First-principles data

compound & system & functional & remark & result \\
\hline
Pca2₁ Hf$_{0.5}$Zr$_{0.5}$O$_2$ with 18.8% Sb on cation sites, compensated by vacancies on 4.69% of O sites & no applied stress, one quasirandom Hf$_{13}$Zr$_{13}$Sb$_6$O$_{61}$ supercell, single-domain homogeneous reversal, Pbcm-mediated, O crossing from one side of the cation planes to the other & r2SCAN & not checked against measurements & barrier height for polarization switching 179.9 meV per formula unit; energy difference between the reversed and initial states at fixed dopant positions 63.4 meV per formula unit; ferroelectric polarization P$_s$ along c, half of the total reversal 2P_s 74.8 μC/cm² \\
wurtzite-type AlN with scandium substituted on 25% of the cation sites & (0001)-oriented film at -3% epitaxial strain, biaxial, one Al$_{36}$Sc$_{12}$N$_{48}$ special quasirandom structure, uniform switching through the hexagonal layered (h-BN-type) phase & HSE06 on r2SCAN+rVV10 geometries & not checked against measurements & barrier height for polarization switching 523.5 meV per formula unit \\
polar orthorhombic (Pca21) ZrO2 with Sc on 6.25% of the cation sites and compensating vacancies on 1.56% of the O sites & (001) film at -2% biaxial strain, one quasi-random Zr30Sc2O63 cell, uniform polarization reversal with the polar and spacer layers swapping roles & HSE06 on r2SCAN+rVV10 geometries & not checked against measurements & barrier height for polarization switching 36.6 meV per formula unit \\
wurtzite polymorph of Al$_{0.75}$Sc$_{0.25}$N with P substituting for 8.33 of every 100 anions & zero stress, one Al$_{36}$Sc$_{12}$P$_4$N$_{44}$ SQS supercell, coherent switching path through the planar layered-hexagonal structure & LDA & not checked against measurements & barrier height for polarization switching 170.1 meV per formula unit; energy difference between the reversed and initial states at fixed dopant positions 30.5 meV per formula unit; ferroelectric polarization P$_s$ along c, half of the total reversal 2P_s 104.7 μC/cm² \\
Pca2₁ Hf$_{0.5}$Zr$_{0.5}$O$_2$ with 3.12% Cd on cation sites, compensated by vacancies on 1.56% of O sites & zero stress, one Zr$_{16}$Hf$_{15}$CdO$_{63}$ SQS supercell, coherent switching path through the t-phase & PBEsol & not checked against measurements & barrier height for polarization switching 47.2 meV per formula unit; energy difference between the reversed and initial states at fixed dopant positions 11.3 meV per formula unit; ferroelectric polarization P$_s$ along c, half of the total reversal 2P_s 50.2 μC/cm² \\
polar o-phase (Pca21) HfO$_2$ containing uncompensated O vacancies at a site concentration of 6.25% & zero stress, Hf$_{32}$O$_{60}$ supercell, homogeneous switching via Pbcm with O atoms crossing the cation planes & LDA & not checked against measurements & barrier height for polarization switching 96.3 meV per formula unit; energy difference between the reversed and initial states at fixed dopant positions 0.0 meV per formula unit; ferroelectric polarization P$_s$ along c, half of the total reversal 2P_s 64.3 μC/cm² \\
Pca2₁ Hf$_{0.5}$Zr$_{0.5}$O$_2$ with 3.12% Mg on cation sites, compensated by vacancies on 1.56% of O sites & 0% biaxially strained (111) film, disorder represented by a single Zr$_{16}$Hf$_{15}$MgO$_{63}$ SQS, concerted polarization flip along the tetragonal pathway & HSE06 on r2SCAN+rVV10 geometries & not checked against measurements & barrier height for polarization switching 46.9 meV per formula unit \\
polar orthorhombic (Pca21) HfO$_2$ with Al on 3.12% of the cation sites and F on 1.56% of the anion sites & stress-free, single Hf$_{31}$AlO$_{63}$F special quasirandom structure, lowest-barrier path found without constraints for polarization reversal in 32 formula units & r2SCAN+rVV10 & not checked against measurements & barrier height for polarization switching 64.1 meV per formula unit \\
Pca2₁ ZrO$_2$ with 3.12% Mg on cation sites, compensated by vacancies on 1.56% of O sites & biaxially strained (0%) (111) film, single Zr$_{31}$MgO$_{63}$ SQS, coherent polarization reversal, O-crossing path through Pbcm (cation planes traversed) & PBEsol & not checked against measurements & barrier height for polarization switching 131.5 meV per formula unit; energy difference between the reversed and initial states at fixed dopant positions 0.0 meV per formula unit; ferroelectric polarization P$_s$ along c, half of the total reversal 2P_s 65.5 μC/cm² \\
wurtzite AlN with zirconium substituted on 12.5% of cation sites and a compensating cation-vacancy concentration of 4.17% of cation sites & zero stress, one Al$_{40}$Zr$_6$N$_{48}$ SQS supercell, coherent switching path through the planar layered-hexagonal structure & r2SCAN+rVV10 & not checked against measurements & barrier height for polarization switching 149.3 meV per formula unit; energy difference between the reversed and initial states at fixed dopant positions 5.6 meV per formula unit; ferroelectric polarization P$_s$ along c, half of the total reversal 2P_s 117.4 μC/cm² \\
wurtzite Ga0.75Sc0.25N with compensating vacancies on 4.17% of the cation sites and compensating vacancies on 4.17% of the N sites & stress-free, one quasi-random Ga34Sc12N46 cell, uniform polarization reversal through the layered hexagonal structure & PBEsol & not checked against measurements; includes an atom's hop to another site & barrier height for polarization switching 256.6 meV per formula unit; energy difference between the reversed and initial states at fixed dopant positions 5.1 meV per formula unit \\
Pca2₁ HfO$_2$ with 3.12% Sr on cation sites, compensated by vacancies on 1.56% of O sites & (111) film, equibiaxial strain +1%, one SQS realization (Hf$_{31}$SrO$_{63}$), lowest unconstrained path found for polarization switching in 32 f.u. & LDA & not checked against measurements & barrier height for polarization switching 41.6 meV per formula unit \\
wurtzite-type GaN with scandium substituted on 29.2% of the cation sites & zero stress, one Ga$_{34}$Sc$_{14}$N$_{48}$ SQS supercell, coherent switching path through the planar layered-hexagonal structure & r2SCAN+rVV10 & not checked against measurements & barrier height for polarization switching 234.9 meV per formula unit; energy difference between the reversed and initial states at fixed dopant positions 1.3 meV per formula unit \\
polar orthorhombic (Pca21) ZrO2 with Y on 6.25% of the cation sites and compensating vacancies on 1.56% of the O sites & (001) film at 0% biaxial strain, one quasi-random Zr30Y2O63 cell, uniform polarization reversal through the tetragonal structure & r2SCAN & not checked against measurements & barrier height for polarization switching 31.7 meV per formula unit; energy difference between the reversed and initial states at fixed dopant positions 14.2 meV per formula unit; ferroelectric polarization P$_s$ along c, half of the total reversal 2P_s 46.2 μC/cm² \\
polar orthorhombic (Pca21) ZrO$_2$ with Sc on 3.12% of the cation sites and Ta on 3.12% of the cation sites & stress-free, single Zr$_{30}$ScTaO$_{64}$ special quasirandom structure, lowest-barrier path found without constraints for polarization reversal in 32 formula units & r2SCAN & not checked against measurements & barrier height for polarization switching 38.5 meV per formula unit \\
polar orthorhombic (Pca21) Hf0.5Zr0.5O2 with Y on 6.25% of the cation sites, Ti on 3.12% of the cation sites and compensating vacancies on 1.56% of the O sites & stress-free, one quasi-random Zr15Hf14Y2TiO63 cell, uniform polarization reversal with oxygen crossing the cation planes, through Pbcm & HSE06 on r2SCAN+rVV10 geometries & not checked against measurements & barrier height for polarization switching 164.9 meV per formula unit \\
Si-doped polar orthorhombic (Pca2_1) HfO$_2$ with Si on 3.12% of the cation sites and uncompensated vacancies on 1.56% of the O sites & fully relaxed at zero stress, one Hf$_{31}$SiO$_{63}$ special quasirandom structure, uniform switching path that exchanges the polar and spacer layers & LDA & not checked against measurements; the band's highest image may be no saddle; another path to the same state is lower & barrier height for polarization switching 130.8 meV per formula unit \\
wurtzite-type GaN with scandium substituted on 16.7% of the cation sites & (0001) film, equibiaxial strain +3%, one SQS realization (Ga$_{40}$Sc$_8$N$_{48}$), lowest unconstrained path found for polarization switching in 48 f.u. & r2SCAN & not checked against measurements & barrier height for polarization switching 82.0 meV per formula unit \\
HfO$_2$ in the polar orthorhombic Pca2_1 phase & (111) film at -3% in-plane biaxial strain, single-domain switching via the tetragonal structure & HSE06 on r2SCAN+rVV10 geometries & not checked against measurements; the tetragonal structure is distorted & barrier height for polarization switching 28.6 meV per formula unit \\
wurtzite Al0.75Sc0.25N with Y on 16.7% of the cation sites & (0001) film at +3% biaxial strain, one quasi-random Al28Sc12Y8N48 cell, lowest unconstrained path found for polarization reversal in 48 formula units & LDA & not checked against measurements & barrier height for polarization switching 27.3 meV per formula unit \\
wurtzite-type ZnO with magnesium substituted on 50% of the cation sites & (0001)-oriented film at +3% epitaxial strain, biaxial, one Zn$_{24}$Mg$_{24}$O$_{48}$ special quasirandom structure, uniform switching through the hexagonal layered (h-BN-type) phase & r2SCAN & not checked against measurements & barrier height for polarization switching 32.7 meV per formula unit; energy difference between the reversed and initial states at fixed dopant positions 0.0 meV per formula unit \\
Pca2₁ Hf$_{0.5}$Zr$_{0.5}$O$_2$ with 12.5% Y on cation sites, compensated by vacancies on 3.12% of O sites & stress-free, single Hf$_{14}$Zr$_{14}$Y$_4$O$_{62}$ special quasirandom structure, lowest-barrier path found without constraints for polarization reversal in 32 formula units & r2SCAN+rVV10 & not checked against measurements & barrier height for polarization switching 68.7 meV per formula unit \\
Pca2₁ ZrO$_2$ with 6.25% Fe on cation sites, compensated by vacancies on 1.56% of O sites & no applied stress, one quasirandom Zr$_{30}$Fe$_2$O$_{63}$ supercell, single-domain homogeneous reversal, Pbcm-mediated, O crossing from one side of the cation planes to the other & r2SCAN & not checked against measurements & barrier height for polarization switching 128.3 meV per formula unit; energy difference between the reversed and initial states at fixed dopant positions 5.5 meV per formula unit; ferroelectric polarization P$_s$ along c, half of the total reversal 2P_s 69.2 μC/cm² \\
Si-substituted Pca2₁ ZrO$_2$, 6.25% of cation sites & -1% biaxially strained (001) film, disorder represented by a single Zr$_{30}$Si$_2$O$_{64}$ SQS, concerted polarization flip along the tetragonal pathway & r2SCAN+rVV10 & not checked against measurements & barrier height for polarization switching 31.6 meV per formula unit; energy difference between the reversed and initial states at fixed dopant positions 17.1 meV per formula unit; ferroelectric polarization P$_s$ along c, half of the total reversal 2P_s 46.9 μC/cm² \\
Sn-doped polar orthorhombic (Pca2_1) Hf$_{0.5}$Zr$_{0.5}$O$_2$ with Sn on 6.25% of the cation sites and uncompensated vacancies on 3.12% of the O sites & zero stress, one Hf$_{15}$Zr$_{15}$Sn$_2$O$_{62}$ SQS supercell, coherent switching path through the t-phase & LDA & not checked against measurements; the tetragonal structure is distorted & barrier height for polarization switching 63.1 meV per formula unit; energy difference between the reversed and initial states at fixed dopant positions 58.4 meV per formula unit; ferroelectric polarization P$_s$ along c, half of the total reversal 2P_s 47.2 μC/cm² \\
wurtzite AlN with Sc on 16.7% of the cation sites & (0001) film at +1% biaxial strain, one quasi-random Al40Sc8N48 cell, lowest unconstrained path found for polarization reversal in 48 formula units & HSE06 on r2SCAN+rVV10 geometries & not checked against measurements & barrier height for polarization switching 70.8 meV per formula unit \\
Pca2₁ HfO$_2$ with 3.12% Ca on cation sites, compensated by vacancies on 1.56% of O sites & no applied stress, one quasirandom Hf$_{31}$CaO$_{63}$ supercell, single-domain homogeneous reversal, Pbcm-mediated, O crossing from one side of the cation planes to the other & r2SCAN+rVV10 & not checked against measurements & barrier height for polarization switching 165.7 meV per formula unit; energy difference between the reversed and initial states at fixed dopant positions -0.1 meV per formula unit; ferroelectric polarization P$_s$ along c, half of the total reversal 2P_s 66.4 μC/cm² \\
wurtzite-type GaN with erbium substituted on 4.17% of the cation sites & zero stress, one Ga$_{46}$Er$_2$N$_{48}$ SQS supercell, coherent switching path through the planar layered-hexagonal structure & HSE06 on r2SCAN+rVV10 geometries & not checked against measurements & barrier height for polarization switching 456.5 meV per formula unit \\
wurtzite GaN with Zn on 12.5% of the cation sites and Si on 12.5% of the cation sites & stress-free, one quasi-random Ga36Zn6Si6N48 cell, lowest unconstrained path found for polarization reversal in 48 formula units & PBEsol & not checked against measurements & barrier height for polarization switching 97.3 meV per formula unit \\
Pca2₁ ZrO$_2$ with Ce on 12.5% of cation sites, the dopants filling neighbouring cation planes one after another along a & zero stress, Zr$_{28}$Ce$_4$O$_{64}$ supercell, homogeneous switching via Pbcm with O atoms crossing the cation planes & HSE06 on r2SCAN+rVV10 geometries & not checked against measurements & barrier height for polarization switching 156.9 meV per formula unit \\
polar orthorhombic (Pca21) ZrO2 with Ca on 3.12% of the cation sites and compensating vacancies on 1.56% of the O sites & (111) film at +1% biaxial strain, one quasi-random Zr31CaO63 cell, uniform polarization reversal with oxygen crossing the cation planes, through Pbcm & HSE06 on r2SCAN+rVV10 geometries & not checked against measurements & barrier height for polarization switching 165.9 meV per formula unit \\
HfO$_2$ (polar orthorhombic, Pca2_1) co-doped with Al on 12.5% and Ti on 6.25% of cation sites, with charge-compensating vacancies on 3.12% of the O sublattice & no applied stress, one quasirandom Hf$_{26}$Al$_4$Ti$_2$O$_{62}$ supercell, single-domain homogeneous reversal, Pbcm-mediated, O crossing from one side of the cation planes to the other & HSE06 on r2SCAN+rVV10 geometries & not checked against measurements; the polar phase is strongly distorted & barrier height for polarization switching 196.1 meV per formula unit \\